compound; symmetry; system; theory; formation enthalpy [eV per atom]
Ga2SeS; -; sheet; PET-OMAD-S (machine-learned potential); -0.59
HfZrNbN3; P-3m1; -; MACE-MPA-0 (machine-learned potential); -1.52